Calculated properties

| compound | space group | case | functional | remark | result |
|---|---|---|---|---|---|
| GaB2P3 | Cm | neutral P vacancy (site 1 of 6), 24-atom cell | PBEsol+SOC | - | net spin moment of the cell 0.957 μB; largest spin moment on one atom 0.252 μB; largest orbital moment on one atom, in size 0.000 μB |
| Mg2Cr3GaS8 | R-3m | neutral Mg vacancy, 28-atom cell, from the pure elements | hybrid DFT (HSE06) | not the ground state; doubtful: it includes the strain energy of another functional's geometry | formation energy 5.27 eV |
| Tl4PbTe3 | I4/mcm | Sb substituting for Te (10-fold site), 8.33% Sb | DFT (r2SCAN) | - | lattice constant a 8.950 Å; lattice constant c 13.16 Å; mean distance from the doped site to its 10 nearest neighbours 3.511 Å; change in volume per atom -1.313 % |
| orthorhombic AgF₄Rh | No. 65 | palladium-for-rhodium substitution, 25% Pd doping | hybrid DFT (HSE06) | - | calculated gap between filled and empty levels 0.548 eV; net spin moment of the cell 1 μB; largest spin moment on one atom 0.809 μB |
| In3Al4As4Sb3 | Cm | neutral In-on-Sb antisite (site 1 of 3), 42-atom cell, from the pure elements | vdW-DF-cx | doubtful: it includes the strain energy of another functional's geometry | formation energy 1.99 eV |
| orthorhombic AlHf₂Nb (010) | No. 63 | 9.9 Å thin film | DFT (r2SCAN) | - | work function 3.84 eV |
| trigonal CHf₄N₃ (101̄0) | No. 164 | 10.9 Å thin film | DFT (r2SCAN) | - | density of states within about 0.2 eV of the Fermi level 0.279 states/eV per atom |
| rhombohedral Al₆As₅P | No. 146 | - | DFT (PBEsol) | doubtful | mean electron effective mass 0.30 m_e |
| cubic CdNi₄Sc | No. 216 | - | DFT (PBEsol) | - | density of states within about 0.4 eV of the Fermi level 0.821 states/eV per atom |
| orthorhombic Sb₃Sc₄Se | No. 65 | niobium-for-antimony substitution (site 1 of 2), 1 in every 12 substituted | HSEsol | - | density of states within about 0.4 eV of the Fermi level 0.278 states/eV per atom |
| L12 titanium trialuminide | No. 221 | - | EAM (force field) | - | volume 16.6 Å³/atom |
| YZr2N3 | I4/mmm | (001) surface, 7.0 Å film | SevenNet-l3i5 (machine-learned potential) | - | surface energy 1.42 J/m2 |